Calculated properties

ordered AuGa0.5Al0.5 (#160) was studied in DFT-r2SCAN, where its nearest neighbours (Au–Al) equals 2.64 Å and its nearest neighbours (Au–Ga) equals 2.68 Å.